Computed values

At the MACE-MPA-0 (machine-learned potential) level, SrRu2S4O2 (space group C2) (+2% (001) biaxial strain) (remark: doubtful: it relaxed to a cell whose proportions differ from the given one's by over 8%; without LO-TO splitting) shows a top zone-centre optical mode of 440 1/cm.

At the DD-RSH-CAM level, ordered BeHg0.5Zn0.5Te2 (space group Cm) shows a computed E_g of 2.02 eV.

At the DFT (r2SCAN) level, Cu2AlBS4 (space group I-4) (remark: without LO-TO splitting) shows a top zone-centre optical mode of 604 1/cm.

At the HSE06+BSE level, beryllium sulfide (BeS) (space group P42/mnm) shows a BSE refractive index at 589 nm of 2.416.

At the DFT (PBEsol) level, FrLuS2 (space group P63/mmc) shows a heat of formation of -1.80 eV/atom.

According to DFT (PBEsol), HgCdSe2 (space group Pmc21) has a minimum optical phonon frequency ω_min at the Γ point (imaginary modes negative) of 20.92 1/cm.

At the DFT (PBEsol) level, LiVO3 (space group Cm) shows a polycrystalline shear wave velocity of 2.253 km s⁻¹ and a Debye temperature (elastic) of 305.4 K.

At the DFT (r2SCAN) level, Zr2N (space group I41/amd) (+1.5% biaxial strain in the (001) plane) shows a relative change in the (001) interplanar spacing of -1.118 %.

According to rVV10, VMoS2Se2 (space group P-6m2) has a net spin moment of 0.14 μ_B/atom.

At the hybrid DFT (HSE06) level, BaYPd2P2 (space group P-3m1) shows a computed E_g of 0.00 eV.

According to r²SCAN+rVV10, YMoGa (space group P4/nmm) has a heat of formation of -0.40 eV/atom.

At the Hartree-Fock level, KCd2BO3BrCl (space group R3) (on the lattice of RbCd2BO3BrCl) shows a minimum optical phonon frequency ω_min at the Γ point (imaginary modes negative) of 31.40 1/cm.

According to BEEF-vdW, BaFeO3 (space group Pm-3m) has a N(E) within ~0.2 eV of E_F of 0.243 states/eV per atom, a spin polarization near the Fermi level of -12.26 % and a maximum local spin moment of 2.969 Bohr magnetons.

According to WC, RbAuC2 (space group P4/mmm) (-4.5% [001] uniaxial strain) has a strain energy per atom of 80.94 meV atom⁻¹ and a uniaxial stress σ (positive in tension) of -24.31 GPa.

According to DFT (r2SCAN), HfTi2O6 (space group Cm) has a heat of formation of -3.39 eV/atom.

At the MACE-MPA-0 (machine-learned potential) level, ReAlB4 (space group P6/mmm) shows a c44 of 47.46 GPa and a Poisson's ratio from the Hill-averaged bulk and shear moduli of 0.380.